DFT results

Q: What does HSE06-D3(BJ)//r2SCAN+rVV10 give for H2O adsorbed on a full inhibitor layer of (dimethylamino)trimethylsilane (bound by SiMe3(NMe2) + H* → SiC3H9* + C2H7N; 2.7 per nm²) on amorphous Al₂O₃ surface with an OH density of 7.2 nm⁻² (1.11 nm² periodic slab model) (remark: r2SCAN+rVV10 missed its lab check on layers' densities and losses; one patch of a glass that a learned potential made; the slab has a lower form)?
A: The molecular adsorption energy (negative if bound) is -0.75 eV.

Q: What does PBEsol (partly with r2SCAN force constants) + T-matrix and Boltzmann transport give for the Ir_Ga defect in α-GaN (charge +2, defect conc. 1E20 cm-3, w/o free-carrier scattering) (remark: the same calculation in r2SCAN missed its lab check on dopants that give free carriers; the defect's scattering is probably a little low; from a small supercell, whose images affect the defect strongly)?
A: The avg. phonon-defect relaxation rate 1/τ_def (f = 1 THz) is 0.26 ns⁻¹, the avg. phonon-defect relaxation rate 1/τ_def (f = 1.5 THz) is 2.3 ns⁻¹, the avg. phonon-defect relaxation rate 1/τ_def (f = 2 THz) is 28 ns⁻¹, the avg. phonon-defect relaxation rate 1/τ_def (f = 3 THz) is 120 ns⁻¹, the avg. phonon-defect relaxation rate 1/τ_def (f = 4 THz) is 46 ns⁻¹ and the avg. phonon-defect relaxation rate 1/τ_def (f = 6 THz) is 64 ns⁻¹.

Task: estimate the HSE result for a nearest-neighbor F_O–Nᵢ pair in baddeleyite-type HfO₂ (charge +1, spin 1/2, on the O site with 3 Hf at a mean 2.08 Å, about C1 symmetry, nucleus: O with 4 Hf at 2.13 to 2.27 Å, 2.77 Å from the atom with the most spin) (remark: this charge is never the stable one).
Answer: ¹⁷O Fermi contact term -14.2 MHz, b(¹⁷O) in A∥ = a + 2b -4.54 MHz, oxygen-17 quadrupole coupling constant (QCC) -0.86 MHz, EFG asymmetry parameter η 0.52, spin density integrated over the atom's Voronoi cell 0.027 electrons and spin-up minus spin-down s occupation in the atom's PAW sphere 0.002 electrons

Task: estimate the rev-vdW-DF2 result for HN(CH₃)₂* dissociation to CH₃NHCH₂* + H* at the (0001) surface of ruthenium (remark: not checked against measurements).
Answer: reaction energy relative to isolated adsorbed species, without coadsorbate interactions -0.34 eV

Task: estimate the PBE0-D3(BJ)//ωB97X-D3(BJ) result for the formation of the HfH₂⁺/F⁻ ion pair in electron collisions with free HfH₂F molecules (remark: not checked against measurements; a structure keeps a stray imaginary mode).
Answer: 0 K thermochemical threshold energy 10.80 eV

Task: estimate the HSE06-D3(BJ)//r2SCAN+rVV10 result for the reaction NH3(g) → NH2* + H* (dissociative adsorption) at facing atoms of two dimer rows (bare Si and bare Si) on (001)-oriented silicon with a clean 2×1 surface (computational cell spanning 2.36 nm^2) (remark: r2SCAN+rVV10 missed its lab check on barriers; its electronic state is in doubt; the path was followed in a higher electronic state).
Answer: activation energy Ea measured from the adsorbed state 1.42 eV, relative energy of the TS (separated reactants = 0) -0.25 eV and barrier ΔE‡ to the back reaction 1.82 eV

Q: What does rev-vdW-DF2 give for CoCp2 adsorbed on Co/Si-terminated CoSi(100) precovered with 20.5 Co per nm² (periodic surface cell of 1.56 square nanometres) (remark: it may split as it lands)?
A: The net Bader charge of the adsorbate is 0.12 e, the work-function difference between the surface with and without the adsorbate is -1.32 eV and the largest harmonic frequency of the adsorbed species is 3156 cm^-1.

Task: estimate the optB88-vdW//rev-vdW-DF2 result for the reaction CH* → C* + H* on Si-terminated PtSi(011) (axes b < a < c) (remark: not checked against measurements; the surface itself rearranges).
Answer: reaction energy relative to isolated adsorbed species, without coadsorbate interactions 0.77 eV

Task: estimate the transition-state theory on HSE06-D3(BJ)//r2SCAN+rVV10 result for the etch step (*O)3Hf(OH) + HF(g) + H2O(g) → (*O)3HfF + H2O(g) + H2O(g) (HF replacing OH, with H2O as the proton's relay; Hf in place of the reacting Si atom) on α-cristobalite SiO2(101) with 4.9 single silanols per nm² (1.63 nm² cell) (remark: r2SCAN+rVV10 missed its lab check on barriers; a barrierless path may exist; the products lie above the transition state; the saddle may be that of another motion).
Answer: log10 of the rate constant of crossing the barrier in s⁻¹ (from an intermediate, 25 °C) 3.4, log10 of the rate constant of crossing the barrier in s⁻¹ (from an intermediate, 250 °C) 7.9 and log10 of the rate constant of crossing the barrier in s⁻¹ (from an intermediate, 600 °C) 10.3

Q: What does PBEsol ΔSCF on HSE06 geometries give for an O atom (bonded to 3 Hf at 2.02 to 2.21 Å; 2.0 Å from the defect's centre; 3.5 Å into the amorphous HfO2 from the interface) at an O vacancy (charge 0; 2.7 Å into the amorphous HfO2 from the interface) in a stack of amorphous SiO₂ with an amorphous HfO₂ overlayer (remark: atoms' shifts narrowly missed their lab check; one small model of the interface)?
A: The EB(O 1s, with defect) − EB(O 1s, same atom without defect) is 0.15 eV, the initial-state component of the O 1s CLS vs. the same atom in the defect-free cell is 0.32 eV and the final-state contribution to the O 1s core-level shift relative to the same atom without the defect is -0.17 eV.

Q: What does r2SCAN-D4//ωB97X-D3(BJ) give for the gas-phase dissociation InMe2(NHMe) → InMe2 + NHMe (remark: not checked against measurements)?
A: The BDE at 0 K is 2.68 eV.

Q: What does RPBE//rev-vdW-DF2 give for the reaction Ir(EtCp)(cod)* → Ir(cod)* + (EtCp)* on Ir(111) precovered with 1.2 (EtCp) per nm² (1.61 nm² cell, cod: 1,5-cyclooctadiene) (remark: the barrier may be too high, as the path starts above the reactants' lowest state; the saddle is mainly another motion than the bond's breaking; it binds differently on the clean surface; the clean surface's value is doubtful)?
A: The change in apparent activation energy relative to the clean surface, both measured from the gas phase is 0.77 eV.

Q: What does binary-encounter-Bethe (BEB) theory on Hartree-Fock orbitals with an ωB97M-V threshold give for gaseous SnBr2 (name: tin dibromide) (remark: not checked against measurements)?
A: The total ionisation cross section σ_ion for 70 eV electrons is 12.0 Å², the total ionisation cross section σ_ion for 100 eV electrons is 11.0 Å², the total ionisation cross section σ_ion for 200 eV electrons is 8.06 Å², the total ionisation cross section σ_ion for 500 eV electrons is 4.43 Å² and the total ionisation cross section σ_ion for 1000 eV electrons is 2.61 Å².

Task: estimate the HSE06 on r2SCAN geometries result for an O atom (bonded to 2 Ga and 2 Zn; 3.98 Å from the defect) at an O vacancy (charge 0; the missing O was bonded to 3 Ga; nearest metals Ga at 1.4 Å, Ga at 1.6 Å, Ga at 2.3 Å, Zn at 3.2 Å and Ga at 3.3 Å) in gallium zinc oxide (amorphous, 2 Ga per 1 Zn) (remark: such values missed their lab check; a learned potential made the glass).
Answer: oxygen-17 quadrupolar coupling C_Q 2.55 MHz

Task: estimate the PBE0-D3(BJ)/SMD//B3LYP-D4 result for the aqueous cleavage of the Si-O bond of Si(OH)2-O in the ring Si(OH)2O(SiH2O) (a cluster model of strained SiO2) by water (3 further explicit waters, in pure water, an alternative to the lowest path found, associative path) (remark: this method missed its lab check).
Answer: ΔG‡(25 °C, largest rise from reactants or any earlier minimum) 27.6 kJ mol⁻¹

Q: What does r2SCAN+rVV10 give for the reaction Si-O + HF → Si-F + H-O of one molecule with one Si-O bond in a-SiOₓ (x = 1.75, Si₄₀O₇₀ model) (scissile bond of 1.63 Å chosen to give a low-energy product, attacked Si center 4-fold coordinated by O, departing O 2-fold by Si with a bond angle of 139°) (remark: barely checked against measurements; the glass is a bond-switching model; probably about 0.2 eV too low, to judge by coupled cluster on molecules)?
A: The energy of the activated complex relative to the free gas and the bare glass is 0.73 eV and the activation energy Ea from the lowest-energy pre-reaction state at the bond is 1.20 eV.